Q: What does r²SCAN give for C₄H₄Br₂O₄ (space group P2₁/c, no. 14)?
A: The E_g (r2SCAN, no SOC) is 3.94 eV.

Q: What does r²SCAN give for aravaipaite (Pb₃AlF₉·H₂O) (space group P1̄, no. 2)?
A: The E_g (r2SCAN, no SOC) is 5.32 eV.

Task: estimate the r²SCAN result for SrZnAsI (space group R3̄m, no. 166).
Answer: E_g (r2SCAN, no SOC) 0.78 eV

Task: estimate the r²SCAN result for BaSr₃O₄ (space group Cmmm, no. 65).
Answer: E_g (r2SCAN, no SOC) 3.17 eV

Q: What does r²SCAN give for C₂₁H₂₈Cl₆O₃ (space group P1, no. 1)?
A: The E_g (r2SCAN, no SOC) is 2.92 eV.

Q: What does r²SCAN give for Al(OH)₂Cl·2H₂O (space group C2/c, no. 15)?
A: The E_g (r2SCAN, no SOC) is 5.92 eV.

Task: estimate the r²SCAN result for RbGaH₂AsO₄F₃ (space group C2/c, no. 15).
Answer: E_g (r2SCAN, no SOC) 5.30 eV

Task: estimate the r²SCAN result for Fr2(O2)F6 (space group P1).
Answer: E_g (r2SCAN, no SOC) 1.90 eV

Task: estimate the r²SCAN result for CsLiLa2O4 (space group Cmcm).
Answer: E_g (r2SCAN, no SOC) 3.64 eV

Q: What does r²SCAN give for C13H8Br3CuN2O (space group Pc)?
A: The E_g (r2SCAN, no SOC) is 1.54 eV.

Task: estimate the r²SCAN result for LiAcBiH (space group P3m1, no. 156).
Answer: E_g (r2SCAN, no SOC) 1.60 eV

Q: What does r²SCAN give for C₁₆H₁₈Se₂ (space group P1̄, no. 2)?
A: The E_g (r2SCAN, no SOC) is 2.93 eV.

Task: estimate the r²SCAN result for Ba₃CdTa₂O₉ (barium cadmium tantalate) (space group P3̄m1, no. 164).
Answer: E_g (r2SCAN, no SOC) 4.10 eV

Task: estimate the r²SCAN result for Hg₂AsCl₂ (space group C2/m, no. 12).
Answer: E_g (r2SCAN, no SOC) 1.59 eV

Q: What does r²SCAN give for C₁₆H₁₄N₄OS (space group P1̄, no. 2)?
A: The E_g (r2SCAN, no SOC) is 3.07 eV.

Q: What does r²SCAN give for CsSrYCl₆ (space group P312, no. 149)?
A: The E_g (r2SCAN, no SOC) is 5.97 eV.

Q: What does r²SCAN give for KNaMg₂Sb₂ (space group P4mm, no. 99)?
A: The E_g (r2SCAN, no SOC) is 1.55 eV.

Q: What does r²SCAN give for MgSeO₄ (magnesium selenate) (space group Cmcm, no. 63)?
A: The E_g (r2SCAN, no SOC) is 4.03 eV.

Q: What does r²SCAN give for MgIn₂Te₄ (magnesium indium telluride) (space group P4̄2m, no. 111)?
A: The E_g (r2SCAN, no SOC) is 1.29 eV.

Q: What does r²SCAN give for LiCa₂MnH₆ (space group Fm3̄m, no. 225)?
A: The E_g (r2SCAN, no SOC) is 1.83 eV.

Q: What does r²SCAN give for TlCu₂IBr₂ (space group P2₁/m, no. 11)?
A: The E_g (r2SCAN, no SOC) is 2.28 eV.

Q: What does r²SCAN give for Rb2UO2S2 (space group C2/m)?
A: The E_g (r2SCAN, no SOC) is 1.71 eV.

Task: estimate the r²SCAN result for BiInS₂ (space group P2₁/m, no. 11).
Answer: E_g (r2SCAN, no SOC) 0.63 eV

Task: estimate the r²SCAN result for KLaCdO3 (space group P21/m).
Answer: E_g (r2SCAN, no SOC) 2.83 eV

Q: What does r²SCAN give for K2CdZr(C2O4)4·8H2O (space group I-4)?
A: The E_g (r2SCAN, no SOC) is 3.44 eV.

Task: estimate the r²SCAN result for enargite-type copper thiophosphate.
Answer: E_g (r2SCAN, no SOC) 1.39 eV

Q: What does r²SCAN give for CsAuF₄ (cesium tetrafluoroaurate) (space group Immm, no. 71)?
A: The E_g (r2SCAN, no SOC) is 2.93 eV.

Q: What does r²SCAN give for GeF₄ (germanium tetrafluoride) (space group I4̄3m, no. 217)?
A: The E_g (r2SCAN, no SOC) is 6.37 eV.

Task: estimate the r²SCAN result for C₂H₅LiS (lithium ethanethiolate) (space group P2₁/c, no. 14).
Answer: E_g (r2SCAN, no SOC) 3.67 eV

Q: What does r²SCAN give for NaAgIn₂S₄ (space group I4̄, no. 82)?
A: The E_g (r2SCAN, no SOC) is 1.59 eV.

Task: estimate the r²SCAN result for CaC₄O₄ (calcium squarate) (space group I4₁/amd, no. 141).
Answer: E_g (r2SCAN, no SOC) 4.29 eV

Q: What does r²SCAN give for C5H8N4O6 (space group P-1)?
A: The E_g (r2SCAN, no SOC) is 2.35 eV.